Computed values

Compound & Space group & Method & Volume [Å³ per atom] \\
\hline
Co2VSb & Fm-3m & r2SCAN meta-GGA & 13.4 \\